Simulation summary

- Y3Ca2Ge3 (space group P63/mcm, no. 193): r²SCAN transport spin polarization (negative if minority spins dominate) 35 %, smallest principal value of the plasma frequency tensor 0.99 eV, ħω_p (largest principal component) 1.03 eV, ρ0λ 177.8 10⁻¹⁶ Ω m², product of bulk resistivity and mean free path along the most favourable axis 174.7 10⁻¹⁶ Ω m², worst-axis ρλ product 184.2 10⁻¹⁶ Ω m²
- NiTiHf (space group Ima2, no. 46): r²SCAN transport spin polarization (negative if minority spins dominate) 0.0 %
- AlBa6Si5 (space group Amm2, no. 38): r²SCAN transport spin polarization (negative if minority spins dominate) 0.0 %, smallest principal value of the plasma frequency tensor 0.71 eV, ħω_p (largest principal component) 2.77 eV, ρ0λ 49.7 10⁻¹⁶ Ω m², product of bulk resistivity and mean free path along the most favourable axis 28.0 10⁻¹⁶ Ω m², worst-axis ρλ product 249.1 10⁻¹⁶ Ω m²
- OsHf3Sc3Sb2 (space group P-62m, no. 189): r²SCAN transport spin polarization (negative if minority spins dominate) 9 %, smallest principal value of the plasma frequency tensor 1.79 eV, ħω_p (largest principal component) 3.42 eV, ρ0λ 19.6 10⁻¹⁶ Ω m², product of bulk resistivity and mean free path along the most favourable axis 10.7 10⁻¹⁶ Ω m², worst-axis ρλ product 33.5 10⁻¹⁶ Ω m²
- La2CBr (space group R-3m, no. 166): r²SCAN transport spin polarization (negative if minority spins dominate) 0.0 %, smallest principal value of the plasma frequency tensor 1.13 eV, ħω_p (largest principal component) 3.89 eV, ρ0λ 23.2 10⁻¹⁶ Ω m², product of bulk resistivity and mean free path along the most favourable axis 16.2 10⁻¹⁶ Ω m², worst-axis ρλ product 167.5 10⁻¹⁶ Ω m²
- HgAgY (space group P-6m2, no. 187): r2SCAN+rVV10 transport spin polarization (negative if minority spins dominate) 0.0 %, square root of the Fermi-surface average of v_F² 5.69 10⁵ m/s, smallest principal value of the plasma frequency tensor 4.06 eV, ρ0λ 16.9 10⁻¹⁶ Ω m², product of bulk resistivity and mean free path along the most favourable axis 13.6 10⁻¹⁶ Ω m², worst-axis ρλ product 19.4 10⁻¹⁶ Ω m²
- Ga4CoV6 (space group P4/mmm, no. 123): r²SCAN transport spin polarization (negative if minority spins dominate) 0.0 %
- CuAg3Al8 (space group P4/mmm): r2SCAN+rVV10 transport spin polarization (negative if minority spins dominate) 0.0 %, square root of the Fermi-surface average of v_F² 10.34 10⁵ m/s, smallest principal value of the plasma frequency tensor 5.00 eV, ρ0λ 10.0 10⁻¹⁶ Ω m², product of bulk resistivity and mean free path along the most favourable axis 8.1 10⁻¹⁶ Ω m², worst-axis ρλ product 18.5 10⁻¹⁶ Ω m²